DFT results

- defect complex V_O + 2 H near the heterointerface of an amorphous Al2O3 film on amorphous In3GaZn2O8, 0.4 Å from interface 1 on the amorphous In3GaZn2O8 side: DFT-HSE06 (remark: one site in one model; a lower structure may be missing; the passivant doesn't stay bonded at the defect; not checked against measurements) binding energy (positive if bound) relative to 2 separate atoms of interstitial H 5.3 Å into the amorphous In3GaZn2O8 (Fermi level at the VBM of amorphous In3GaZn2O8) -1.73 eV, binding energy (positive if bound) relative to 2 separate atoms of interstitial H 5.3 Å into the amorphous In3GaZn2O8 (Fermi level at mid-gap of amorphous In3GaZn2O8) -1.73 eV, binding energy (positive if bound) relative to 2 separate atoms of interstitial H 5.3 Å into the amorphous In3GaZn2O8 (Fermi level at the CBM of amorphous In3GaZn2O8) -1.73 eV